First-principles data

Q: What does PBEsol give for Ir migration along the Σ5 (310)[001] symmetric tilt grain boundary in fcc Rh (remark: the same calculation in r2SCAN missed its lab check)?
A: The segregation energy from the energetically most favorable site in bulk rhodium (negative if exothermic) is -0.05 eV.